DD-PBE0 on HSE06 geometries gives As on the N site complexed with Ca on the Ga site in GaN (charge +2, spin 1/2, about C1 symmetry, nucleus: Ga with 3 N at 1.88 to 1.89 Å, 2.79 Å from the atom with the most spin) (remark: the isotropic part lacks core polarization) an isotropic ⁶⁹Ga hyperfine coupling a of -10.7 MHz and an axial ⁶⁹Ga hyperfine coupling b (A∥ = a + 2b) of 6.04 MHz.
HSE06 predicts that O on the As site complexed with S on the As site in GaAs (charge +1, spin 1/2, about Cs symmetry, nucleus: Ga with 2 As at 2.48 Å and 1 S at 2.50 Å, with the most spin) (remark: this charge is never the stable one; the isotropic part lacks core polarization) has an isotropic ⁶⁹Ga hyperfine coupling a of 2602 MHz and an axial ⁶⁹Ga hyperfine coupling b (A∥ = a + 2b) of 75.6 MHz.
r2SCAN on HSE06 geometries predicts that Mg on the Ga site complexed with N on the O site in beta-Ga$_{2}$O$_{3}$ (charge +3, spin 1/2, on the O site with 3 Ga at a mean 1.91 Å and the Ga site with 6 O at a mean 2.00 Å, about C1 symmetry, nucleus: Ga with 4 O at 1.79 to 2.03 Å, 2.76 Å from the atom with the most spin) (remark: the isotropic part lacks core polarization; in a test radical the isotropic part was over 25% off the all-electron value) has an isotropic ⁶⁹Ga hyperfine coupling a of 52.2 MHz and an axial ⁶⁹Ga hyperfine coupling b (A∥ = a + 2b) of 5.96 MHz.